DFT results

formula, space group, case, method, remark, result
Li8PbHg4Sn3Te16, Pm, Cu_i, r2SCAN+rVV10, -, change in total magnetization of the cell upon insertion of one Cu atom 0.00 μB
lutetium manganese oxide (Lu2Mn2O7), Fd-3m, (331) slab, r²SCAN, may be polar, γ_surf 1.65 J/m²
MgPtO2(OH)2, P2_1/c, -, HSE06, -, calculated energy band gap 3.01 eV
Sr2Ta2O7, Fd-3m, (100) surface, r²SCAN, -, γ_surf 1.51 J/m²
intermetallic Co3Pt, P2/c, -, r²SCAN, -, shear modulus 81 GPa; elastic modulus 215 GPa
PbZrO3, Pbam, -, r²SCAN, -, formation energy of a surface O vacancy 4.47 eV
MgZnSeS, P3m1, -, r²SCAN, -, magnetic moment 0.00 μB/atom
Sr3GeSe, Pnma, -, r²SCAN, -, mass density 3.87 g/cm³; E_compound − E_competing phases 100 meV/atom; cohesion energy 3.60 eV per atom
HgCd3Ge2S8, P-4, -, HSE06+D3, -, volume 24.1 A^3/atom
magnesium carbide (Mg2C3), Pnnm, -, r²SCAN, -, calculated energy band gap 1.98 eV
intermetallic Sc2Pt (101) surface, Pnma, -, r²SCAN, -, γ_surf 1.48 J/m²
iron rhodium sulfide (FeRh2S4), Fd-3m, -, r2SCAN+rVV10, -, shear modulus 45 GPa; elastic modulus 118 GPa